Computed values

crystal & symmetry & case & theory & remark & result \\
\hline
RuxFe1−xAl6 (x = 0.75) & No. 63 & random-alloy phase & r2SCAN & - & mean separation between nearest-neighbor ruthenium and aluminum atoms 2.58 Å; mean separation between nearest-neighbor iron and aluminum atoms 2.53 Å \\
SrHfxSn1−xO3 (x = 0.375) & No. 140 & random-alloy phase & r2SCAN & The cell didn't keep the structure that is given, since the atoms of one kind of site moved 0.32 Å together, so its values are those of a distorted form & enthalpy of mixing -10.3 meV atom⁻¹; mixing enthalpy interaction parameter -0.220 eV per shared site; theoretical density 6.85 g/cm³; relative volume deviation from Vegard's law 0.1 % \\
MgCd3O4 & P-43m & (100) surface, ending in half a plane of Cd over 2 O, from the bulk band edges & HSE06 & - & ionization potential 5.9 eV \\
Rb2YScTe4 & No. 10 & Mn dopant on a Sc site & r2SCAN+rVV10 with HSE06 band edges & - & number of unpaired electrons in the +1 charge state 3; number of unpaired electrons in the 0 charge state 4; number of unpaired electrons in the -1 charge state 5 \\